Q: What does PBE+D3(BJ) give for VNb3S4Se4 (P-3m1, trigonal) ((0001) in-plane biaxial strain of +1%)?
A: The strain normal to the (0001) plane is -0.589 %.

Task: estimate the DFT-PBEsol result for HfZrTiN3 (P3m1, trigonal) ((0001) in-plane biaxial strain of -3%).
Answer: strain normal to the (0001) plane 2.591 %

Q: What does PBE+D3(BJ) give for VPtSSe3 (P3m1) (-1.5% biaxial strain in the (0001) plane)?
A: The strain normal to the (0001) plane is 1.661 %.

Q: What does DFT-PBEsol give for MnBi (P6_3/mmc, hexagonal) ((0001) in-plane biaxial strain of +2.4%)?
A: The strain normal to the (0001) plane is -1.854 %.

Task: estimate the PBE+D3(BJ) result for ordered WSe1.75Te0.25 (P3m1, trigonal) ((0001) in-plane biaxial strain of -1%).
Answer: strain normal to the (0001) plane 0.396 %

Task: estimate the DFT-PBEsol result for Co5Pt2Cu (P3m1, trigonal) ((0001) in-plane biaxial strain of +1.5%).
Answer: strain normal to the (0001) plane -1.093 %

Q: What does DFT-PBEsol give for InGaMgO4 (R3m, rhombohedral) ((0001) in-plane biaxial strain of -3%)?
A: The strain normal to the (0001) plane is 2.925 %.

Q: What does DFT-PBEsol give for CoNiSe2 (P-3m1, trigonal) ((0001) in-plane biaxial strain of +1%)?
A: The strain normal to the (0001) plane is -0.938 %.

Q: What does DFT-PBE give for Ti3Co3Si2Ge (P-6, hexagonal) ((0001) in-plane biaxial strain of +2%)?
A: The strain normal to the (0001) plane is -2.364 %.

Task: estimate the DFT-PBE result for K2TaNbO6 (R3m, rhombohedral) ((0001) in-plane biaxial strain of +2.25%).
Answer: strain normal to the (0001) plane -0.940 %

Task: estimate the rev-vdW-DF2 result for CdGeSb2Te5 (P3m1, trigonal) ((0001) in-plane biaxial strain of +1%).
Answer: strain normal to the (0001) plane -1.117 %

Q: What does rev-vdW-DF2 give for Si3C2 (R3m, rhombohedral) ((0001) in-plane biaxial strain of -1.5%)?
A: The strain normal to the (0001) plane is 0.875 %.

Task: estimate the DFT (r2SCAN) result for Sc2In2Al3N7 (R3m, rhombohedral) ((0001) in-plane biaxial strain of -2%).
Answer: strain normal to the (0001) plane 0.749 %

Task: estimate the PBE+D3(BJ) result for NbWS3Se (P3m1, trigonal) ((0001) in-plane biaxial strain of +2%).
Answer: strain normal to the (0001) plane -0.567 %

Q: What does rev-vdW-DF2 give for NbWS4 (P-6m2, hexagonal) ((0001) in-plane biaxial strain of +0.8%)?
A: The strain normal to the (0001) plane is -0.221 %.

Q: What does PBE+D3(BJ) give for CdI2-type MgBr2 ((0001) in-plane biaxial strain of -0.5%)?
A: The strain normal to the (0001) plane is 0.296 %.

Task: estimate the DFT (r2SCAN) result for Pb2Cd2SnTe5 (R3m) (-1.5% biaxial strain in the (0001) plane).
Answer: strain normal to the (0001) plane 1.464 %

Task: estimate the DFT-PBEsol result for Ca2Cd2AlAs (P-6) (-1% biaxial strain in the (0001) plane).
Answer: strain normal to the (0001) plane 0.930 %

Task: estimate the PBE+D3(BJ) result for Zr4SSe6Te (P3m1, trigonal) ((0001) in-plane biaxial strain of +1%).
Answer: strain normal to the (0001) plane -0.451 %

Q: What does DFT-PBE give for IrAl (P3m1, trigonal) ((0001) in-plane biaxial strain of -3%)?
A: The strain normal to the (0001) plane is 1.876 %.

Q: What does PBE+D3(BJ) give for LuTlPI (R3m, rhombohedral) ((0001) in-plane biaxial strain of -3.6%)?
A: The strain normal to the (0001) plane is 2.546 %.

Task: estimate the DFT-PBEsol result for Ga7AlP2As6 (R3, rhombohedral) ((0001) in-plane biaxial strain of +2.4%).
Answer: strain normal to the (0001) plane -1.352 %

Task: estimate the PBE+D3(BJ) result for TaMoSe4 (P-3m1, trigonal) ((0001) in-plane biaxial strain of +0.75%).
Answer: strain normal to the (0001) plane -0.252 %

Task: estimate the DFT-PBEsol result for MnFeCo4Ni2 (P3m1) (-2% biaxial strain in the (0001) plane).
Answer: strain normal to the (0001) plane 1.139 %

Task: estimate the DFT-PBEsol result for Zr3Mo3Si2 (R32, rhombohedral) ((0001) in-plane biaxial strain of +2%).
Answer: strain normal to the (0001) plane -1.773 %

Task: estimate the DFT-PBE result for ScAuGa (P6_3mc, hexagonal) ((0001) in-plane biaxial strain of +0.8%).
Answer: strain normal to the (0001) plane -1.025 %

Q: What does DFT-PBEsol give for MgGeN2 (R3m) (+1.5% biaxial strain in the (0001) plane)?
A: The strain normal to the (0001) plane is -0.593 %.

Task: estimate the DFT-PBEsol result for ordered In1.5Ga0.5O3 (R3, rhombohedral) ((0001) in-plane biaxial strain of -0.8%).
Answer: strain normal to the (0001) plane 0.799 %

Q: What does PBE+D3(BJ) give for mitrofanovite Pt3Te4 (R-3m, rhombohedral) ((0001) in-plane biaxial strain of -0.8%)?
A: The strain normal to the (0001) plane is 0.974 %.

Q: What does PBE+D3(BJ) give for Ta4RuS8 (P-3m1) (+3% biaxial strain in the (0001) plane)?
A: The strain normal to the (0001) plane is -1.381 %.

Q: What does DFT (LDA) give for MnFe2 (P-3m1, trigonal) ((0001) in-plane biaxial strain of -1.5%)?
A: The strain normal to the (0001) plane is 0.780 %.

Q: What does rev-vdW-DF2 give for NbMoTe4 (P-6m2, hexagonal) ((0001) in-plane biaxial strain of +2.4%)?
A: The strain normal to the (0001) plane is -1.261 %.